r2SCAN+rVV10 gives a shorted capacitor of wurtzite Al0.67Sc0.33N (0001) between Pt(111) electrodes (8 cation planes thick, ordered alloy with zigzag chains of the rarer cation, fcc Pt strained to fit the film, single domain, with 1/3 F added for each outermost cation at its top interface, polarized away from the top interface, planes counted from the interface that the polarization points away from) (remark: not checked against measurements; an interface reacted) a PDOS of cation plane 1 at the Fermi level of 0.019 per eV per cation, a PDOS of cation plane 2 at the Fermi level of 0.0030 per eV per cation, a PDOS of cation plane 3 at the Fermi level of 0.00026 per eV per cation, a PDOS of cation plane 4 at the Fermi level of 9.5e-05 per eV per cation, a PDOS of cation plane 5 at the Fermi level of 0.00034 per eV per cation and a PDOS of cation plane 6 at the Fermi level of 0.00075 per eV per cation.